Calculated properties

ZnHgSeTe (11-20) (space group R3m) (slab thickness = 6.4 Å) was studied in PBEsol, where its calculated energy gap equals 1.2 eV.
NaLaAg2Zn2 (010) (space group Cm) (slab thickness = 7.0 Å) was studied in PBE, where its calculated energy gap equals 0.0 eV.
Within WC, SmCd (space group Pm-3m) is found to have a calculated energy gap of 0.0 eV.
Al3PAs2 (010) (space group Imm2) (slab thickness = 12.0 Å) was studied in HSE06@PBE, where its calculated energy gap equals 1.8 eV.
Within PBEsol, TiPdSi2 (space group Pmn2_1) is found to have a calculated energy gap of 0.0 eV.
In4TeSe2S (space group Pm) was studied in LDA, where its calculated energy gap equals 0.2 eV.
PtNi2 (100) (space group Immm) (slab thickness = 5.3 Å) was studied in PBE, where its calculated energy gap equals 0.0 eV.
In2Si2O7 (space group C2/m) was studied in HSEsol, where its calculated energy gap equals 4.9 eV.
Within PBE, a sheet of MgSnI5Br is found to have a calculated energy gap of 1.1 eV.
Within HSE06, BiSc2N3 (010) (space group Immm) (slab thickness = 4.8 Å) is found to have a calculated energy gap of 2.7 eV.
K2ClI (space group R-3m) was studied in HSE06@PBE, where its calculated energy gap equals 5.0 eV.
Within HSE06@PBE, the (010) surface of Al3PAsSb (space group Cm) (6.1 Å film) is found to have a calculated energy gap of 0.8 eV.
Within HSE06@PBE, SnSi2N4 (space group P2_1/m) is found to have a calculated energy gap of 3.6 eV.
MgHf2O5 (space group Cmcm) was studied in PBE0@PBE, where its calculated energy gap equals 7.2 eV.
Within PBE+D3(BJ), Na6CdBr8 (space group Fm-3m) is found to have a calculated energy gap of 3.4 eV.
Sb2STe2 (space group C2/m) was studied in revPBE+D3(BJ) (remark: doubtful: the gap is so narrow that the bands may be crossed or inverted), where its calculated energy gap equals 0.1 eV.